Q: What does RPA@r2SCAN give for orthorhombic NbV3Au2 (Amm2)?
A: The ΔE_mix vs. Fmmm Nb2Au and Fmmm V2Au is 10.58 meV per atom.